C₂SiTa (space group P3m1, No. 156)
functional: SCAN
electronic DOS in a window of about ±0.4 eV centered on the Fermi energy: 0.386 states/eV per atom

Se₄SnTi (space group P-3m1, No. 164), Bi substitutional on Se (Bi_Se) (next to 3 Sn), doped with 25% bismuth
functional: PW91
electronic DOS in a window of about ±0.4 eV centered on the Fermi energy: 0.455 states/eV per atom

NbS₂Se₂W (space group P3m1, No. 156), Cr substitutional on W (Cr_W), on 1 of 4 sublattice sites
functional: LDA
remark: doubtful
electronic DOS in a window of about ±0.4 eV centered on the Fermi energy: 0.395 states/eV per atom

Mo₃N₄W (space group P-6m2, No. 187)
functional: LAK
electronic DOS in a window of about ±0.4 eV centered on the Fermi energy: 0.350 states/eV per atom

B2 MgSc (space group Pm-3m, No. 221), Pb substitutional on Mg (Pb_Mg), on 1 of 16 sublattice sites
functional: LDA
electronic DOS in a window of about ±0.4 eV centered on the Fermi energy: 1.103 states/eV per atom

rock salt niobium(IV) carbide
functional: PBE
remark: doubtful
electronic DOS in a window of about ±0.4 eV centered on the Fermi energy: 0.369 states/eV per atom

BaFe2S3 (space group Cmcm)
functional: PBEsol
electronic DOS in a window of about ±0.4 eV centered on the Fermi energy: 0.615 states/eV per atom

MoSi₄Ti₂W (space group Pmm2, No. 25)
functional: PW91
electronic DOS in a window of about ±0.4 eV centered on the Fermi energy: 0.462 states/eV per atom